First-principles data

formula, symmetry, case, theory, remark, result
ordered Hf0.5Zr0.5O2, Pc, "V(Zr), polar o-phase, (001) planes stacked Hf/Zr/Hf/Zr, q = -3, spin state S = 1/2, local symmetry ~C1", r2SCAN on HSE06 geometries, this charge is never the stable one, N↑ − N↓ summed over all Hf atoms 0.00 electrons; N↑ − N↓ summed over all O atoms 1.02 electrons; N↑ − N↓ summed over all Zr atoms -0.02 electrons
baddeleyite-type HfO2, -, "Mo(Hf), -1 charge state, S = 3/2, symmetry close to C1", PBEsol on HSE06 geometries, -, N↑ − N↓ summed over all Hf atoms 0.13 electrons; N↑ − N↓ summed over all Mo atoms 2.29 electrons; N↑ − N↓ summed over all O atoms 0.59 electrons
HfSiO4, I41/amd, "vacancy of O, charge -3, spin 1/2, about Cs symmetry", DD-PBE0 on HSE06 geometries, the state is in doubt, N↑ − N↓ summed over all Hf atoms 0.48 electrons; N↑ − N↓ summed over all O atoms 0.29 electrons; N↑ − N↓ summed over all Si atoms 0.24 electrons
diamond cubic Si, Fd-3m, "Hf(i), net charge +2, S = 1 spin state, roughly trigonal (C_3v)", r2SCAN on HSE06 geometries, the ground state is unsure, N↑ − N↓ summed over all Hf atoms 0.54 electrons; N↑ − N↓ summed over all Si atoms 1.46 electrons
α-quartz SiO2, P3221, "Hf on Si's site next to a vacancy of O, charge +1, spin 1/2, about C1 symmetry", HSE06 hybrid DFT, this charge is never the stable one, N↑ − N↓ summed over all Hf atoms 0.29 electrons; N↑ − N↓ summed over all O atoms 0.27 electrons; N↑ − N↓ summed over all Si atoms 0.45 electrons